Calculated properties

We ran r²SCAN on an interface-near V_Ge in pseudomorphically strained Ge on Si(001) (5.1 Å on the Ge side of interface 1, site bonded to 4 Ge atoms) (remark: one site in one model; shallow levels aren't counted) and found that its stable charge state at the Ge VBM is -1 e and its stable charge state at the Ge CBM is -2 e.

We ran HISS on a Ge vacancy near the interface of HfO2 on Ge(001) (3.2 Å into the Ge from interface 1, the upper (001) face of Ge against HfO2, at a site bonded to 4 Ge) (remark: one site in one model; shallow levels aren't counted; includes a wider rearrangement of the stack) and found that its stable charge state at the Ge VBM is 4 e and its stable charge state at the Ge CBM is 1 e.